Computed values

With r2SCAN, we obtain for GeSi$_7$ [P$\bar{4}$3m, #215] an energy above hull of 4 meV/atom, a cohesive energy of 4.57 eV/atom and a density of 2.73 g/cm³.

Calculations on TiMn4Ga [C2/m] with r2SCAN yield a quadrupole coupling size (Ga) of 10.9 MHz and a highest NQR line (Ga) of 5.76 MHz.

With r²SCAN+rVV10, we obtain for Ag$_2$Br$_2$ClCu [Cmc2$_1$, #36] an electrons per atom (filled shells, Cl 3p) of 5.6 and a band centre from the valence band top (filled shells, Cl 3p) of -4.81 eV.

Calculations on Ag$_3$Bi$_4$La$_3$ [I$\bar{4}$3d, #220] with r²SCAN+rVV10 yield a mean Bader charge (La) of 1.54 e, a mean Bader charge (Ag) of -0.58 e and a mean Bader charge (Bi) of -0.72 e.

Calculations on CdCu$_2$GeS$_2$Se$_2$ [C2, #5] with r2SCAN yield an elastic constant (C44) of 38.5 GPa, an elastic constant (C55) of 23.5 GPa, an elastic constant (C66) of 39.0 GPa, an elastic constant (C15) of -11.6 GPa, an elastic constant (C25) of -0.7 GPa and an elastic constant (C35) of 7.4 GPa.

Calculations on La5NiIn2 [Pbam] with r2SCAN yield an interband ε2 (0.5 eV) of 81, an interband ε2 (0.75 eV) of 52, an interband ε2 (1 eV) of 36, an interband ε2 (1.25 eV) of 28, an interband ε2 (1.5 eV) of 23 and an interband ε2 (2 eV) of 18.

With r²SCAN+rVV10, we obtain for LaPd$_2$Sb$_2$Sr [P6$_3$/mmc, #194] a resistivity times mean free path along worst axis of 866 ×10⁻¹⁶ Ω m².

Calculations on Ru$_2$SnTa [I4/mmm, #139] with r2SCAN yield a colour CIELAB (L*) of 77, a colour CIELAB (a*) of -1, a colour CIELAB (b*) of -4 and a colour CIELAB (C*) of 5.

Calculations on Cl$_3$Cs$_4$I [Cmmm, #65] with r²SCAN+rVV10 yield a distance to the next valence band of 0.09 eV.

With r2SCAN, we obtain for Sr3MgAl8 [R3m] a plasma frequency of 5.03 eV, a rms Fermi velocity of 6.82 ×10⁵ m/s, a resistivity times mean free path of 13.7 ×10⁻¹⁶ Ω m², a lowest plasma frequency of 4.63 eV, a highest plasma frequency of 5.22 eV and a resistivity times mean free path along best axis of 12.7 ×10⁻¹⁶ Ω m².

Calculations on C$_{20}$H$_{16}$N$_4$O$_4$ [P$\bar{1}$, #2] with HSE06 yield a calculated band gap of 3.0 eV.

With HSE06, we obtain for AlAsO4 [I41md] a calculated band gap of 2.9 eV.